{"compound": "Ba2Ac2GeS3", "space_group": "Pmma", "method": "r2SCAN+rVV10", "volume [Å³/atom]": 32.0}
{"compound": "palladium molybdenum oxide (PdMoO4)", "space_group": "C2/c", "method": "r2SCAN+U", "volume [Å³/atom]": 16.2}